Simulation summary

Calculations on MgYCuZn intermetallic in F4̄3m with HSE yield a volume of 19.3 Å³ per atom. With r²SCAN, we obtain for ordered GaAs₀.₂₅Sb₀.₇₅ in I4̄2m a formation energy of -0.29 eV per atom. Calculations on IrNiGeSi in Pmn2₁ with PET-OMat-S (machine-learned potential) yield a volume of 14.3 Å³ per atom. With r2SCAN+rVV10+SOC, we obtain for Li₂SnI₆ (lithium tin iodide) in R3̄ a volume of 34.2 Å³ per atom. With r²SCAN, we obtain for Sc₂YN₃ (scandium yttrium nitride) in Pmmn a formation energy of -2.10 eV per atom. With vdW-DF3-opt1, we obtain for PbWO₃ (lead tungsten oxide) in Pm3̄m (remark: without LO-TO splitting) a highest zone-center phonon frequency of 574 cm⁻¹. With mBEEF, we obtain for TiAu₄ intermetallic in I4/m (+0.8% equibiaxial strain in (110)) (remark: doubtful: the average over energy may be far from the value at the Fermi level itself, and can even change the other way) a density of states within about 0.2 eV of the Fermi level of 0.585 states/eV per atom. With GGA-PBEsol, we obtain for zincblende aluminum arsenide (+0.5% equibiaxial strain in (111)) an energy relative to the unstrained cell of 0.541 meV/atom and a mean in-plane stress, positive in tension of 0.779 GPa. Calculations on Mg₃MoO₆ (magnesium molybdenum oxide) in R3 with r²SCAN yield a theoretical band gap of 2.81 eV. Calculations on Ru₂N (ruthenium nitride) in Pnnm (in the unit cell of Ru₂C) with PET-MAD-S 1.6 (machine-learned potential) yield a highest zone-centre vibration of the computed cell of 614.0 cm⁻¹. With GGA-PBEsol, we obtain for Al2GeTe in I-42d a lowest optical phonon at the zone centre (negative if imaginary) of 65.92 cm⁻¹, a mean lattice thermal conductivity at 300 K of 18.80 W/(m K), a lattice thermal conductivity across the c axis at 300 K of 19.13 W/(m K), a lattice thermal conductivity along the c axis at 300 K of 18.12 W/(m K) and a mean lattice thermal conductivity at 300 K with a single isotope of each element of 19.62 W/(m K). Calculations on InCu₃ intermetallic in P6̄m2 with r²SCAN yield a volume of 14.5 Å³ per atom. With GGA-PBEsol, we obtain for scandium monotelluride in P6̄m2 a density of states within about 0.2 eV of the Fermi level of 1.312 states/eV per atom, a mean Fermi velocity of 2.610 10⁵ m/s, a Drude plasma energy (mean over directions) of 3.612 eV, a Drude plasma energy (in the basal plane) of 3.723 eV, a Drude plasma energy (along c) of 3.378 eV and a resistivity times mean free path, ρλ (mean over directions) of 12.00 10⁻¹⁶ Ω m². Calculations on TaCo₂B₄ (tantalum cobalt boride) in Immm with PET-OMat-S (machine-learned potential) yield a volume of 8.5 Å³ per atom. Calculations on Na₂PdPtP₂S₈ in Fmmm with GGA-PBEsol yield a hole mass (harmonic mean over directions) of 1.428 m_e, a shear modulus (Hill average) of 12.85 GPa, a Young's modulus (Hill average) of 32.47 GPa, a highest zone-centre vibration of the computed cell of 574.3 cm⁻¹, an energy of mixing from NaPdPS4 and NaPtPS4 in the I4/mcm structure of -0.303 meV/atom and a Poisson's ratio (Hill average) of 0.264. Calculations on TiTeH₂ in R3̄m with rVV10 (remark: without LO-TO splitting) yield a highest zone-center phonon frequency of 1223 cm⁻¹. Calculations on CdGa₄P₄S in R3m with HLE16 yield a mean electronic relative permittivity of 7.503 and a long-wavelength refractive index (mean over directions) of 2.739. With PBEsol+DMFT, we obtain for Ti₂ZnAl₃ intermetallic in P6₃/mmc a largest lasting moment of a d shell in the paramagnet of 0.268 μB, a largest instantaneous moment of a d shell of 1.680 μB and a mass enhancement of the quasiparticles of 1.255. With r²SCAN, we obtain for hexagonal iron germanide (-3% equibiaxial strain in (101̄0)) a lowest optical phonon at the zone centre (negative if imaginary) of 113.7 cm⁻¹. With PET-MAD-S 1.6 (machine-learned potential), we obtain for BaLaCu₂Sb₂ (barium lanthanum copper antimonide) in P3̄m1 a bulk modulus of 57 GPa. With GGA-PBEsol, we obtain for Zn₂Cd₂Se₃Te in Pm (remark: doubtful: the gap is so narrow that the bands may be crossed or inverted) a theoretical band gap of 0.13 eV. With HSE, we obtain for CsKPdH₂ (cesium potassium palladium hydride) in R3m a volume of 29.9 Å³ per atom. With GGA-PBEsol, we obtain for BaGa₂PbO₆ (barium gallium lead oxide) in R3̄ a shear modulus (Hill average) of 42.68 GPa, a Young's modulus (Hill average) of 111.8 GPa, an elastic constant C11 of 209.8 GPa, an elastic constant C12 of 82.74 GPa and an elastic constant C13 of 41.75 GPa. Calculations on Cs4Cd2SnSi in Amm2 with LC-ωPBE+SOC (remark: without LO-TO splitting) yield a highest zone-center phonon frequency of 317 cm⁻¹. With rev-vdW-DF2, we obtain for Zr₄W intermetallic in I4/m (remark: doubtful: it includes the strain energy of another functional's geometry) a formation energy of 0.05 eV per atom. With PET-OMat-S (machine-learned potential), we obtain for Fe₅Ni intermetallic in P4/mmm (uniaxially strained by +3% along [001]) (remark: not the ground state) a volume of 11.7 Å³ per atom. Calculations on Sc2CS in R3m (+2% biaxial strain in the (0001) plane, other dimensions held) with LDA (VWN) (remark: doubtful: the gap is so narrow that the bands may be crossed or inverted) yield a theoretical band gap of 0.12 eV. With LDA, we obtain for Ba3PCl3 in Pm-3m (remark: without LO-TO splitting) a highest zone-center phonon frequency of 170 cm⁻¹. Calculations on CoGaGe (cobalt gallium germanide) in F4̄3m with LDA (remark: without LO-TO splitting) yield a highest zone-center phonon frequency of 236 cm⁻¹. With HSE, we obtain for Sn₄O (tin oxide) in Pm3̄m a density of states within about 0.2 eV of the Fermi level of 0.296 states/eV per atom, a shear modulus (Hill average) of 15.17 GPa, a Young's modulus (Hill average) of 42.16 GPa, an elastic constant C11 of 99.50 GPa, an elastic constant C12 of 45.81 GPa and an elastic constant C44 of 10.15 GPa. With r²SCAN, we obtain for Cu₂AlBSe₄ in I4̄ a theoretical smallest direct gap of 1.829 eV. With LDA, we obtain for Cd4SSeTe2 in P3m1 a volume of 28.8 Å³ per atom.